Simulation summary

amorphous HfO2 film surface with an areal OH density of 6.7/nm², dimethylbis(methylcyclopentadienyl)hafnium adsorbed on a full inhibitor layer of acetylacetone (enol) (bound by Hacac + OH* → C5H7O2* + H2O; 3.3 per nm²), less one molecule per cell,, in-plane cell area 1.19 nm², pressure of the gas 10 Pa; transition-state theory on HSE06-D3(BJ)//r2SCAN+rVV10 (remark: not checked against measurements; one patch of a glass that a learned potential made; with estimated vibrations); log10 of the equilibrium fractional coverage by the intact molecule, ignoring reactions (250 °C) -7.7
bare TiN(100), reaction [C2H5S]* + MoCl5 → Cl* + [C2H5S]MoCl4* at a full inhibitor layer of diethyl sulfide (bound by Et2S → C2H5S* + C2H5*; 2.2 per nm²), 1.78 nm² cell, gas at 10 Pa; transition-state theory on rev-vdW-DF2//r2SCAN+rVV10 (remark: not checked against measurements; from a constrained structure, not a true saddle; no saddle was found; with estimated vibrations); log10 of the forward rate per site in s⁻¹, ignoring the reverse reaction (400 °C) 4.1
amorphous SiO2 with 4.1 OH per nm², reaction O-H* + AlHMe2 → O-AlHMe* + CH4 (AlHMe2 = hydridodimethylaluminium) at a full inhibitor layer of (dimethylamino)trimethylsilane (bound by SiMe3(NMe2) + H* → SiC3H9* + C2H7N; 2.8 per nm²), less one molecule per cell,, 1.45 nm² cell, gas at 10 Pa; transition-state theory on rev-vdW-DF2//r2SCAN+rVV10 (remark: not checked against measurements; one patch of a glass that a learned potential made; the slab has a lower form; with estimated vibrations); Arrhenius activation energy of the reaction from the adsorbed state (250 °C) 0.66 eV; log10 of the rate constant of the reaction from the adsorbed state in s⁻¹ (250 °C) 6.9; log10 of the reverse rate constant in s⁻¹ (250 °C) -10.4; Arrhenius activation energy of desorption of the gaseous product (250 °C) 0.08 eV; log10 of the rate constant of desorption of the gaseous product in s⁻¹ (250 °C) 12.1; log10 of the reaction probability per collision (250 °C) -4.5
clean tungsten (110) surface, reaction C2F3O* + H2O → C2HF3O + OH* at a full inhibitor layer of CF3COOH (bound by CF3COOH → C2OF3* + O* + ½ H2; 3.4 per nm²), in-plane cell area 1.48 nm², pressure of the gas 10 Pa; transition-state theory on r2SCAN+rVV10 (remark: this method missed its lab check on layers' densities and losses); Arrhenius activation energy of the reaction from the adsorbed state (250 °C) 0.66 eV; log10 of the prefactor of the reaction from the adsorbed state in s⁻¹ (250 °C) 11.5; log10 of the rate constant of the reaction from the adsorbed state in s⁻¹ (250 °C) 5.1; log10 of the reverse rate constant in s⁻¹ (250 °C) 8.3; Arrhenius activation energy of desorption of the gaseous product (250 °C) 1.54 eV; log10 of the prefactor of desorption of the gaseous product in s⁻¹ (250 °C) 19.9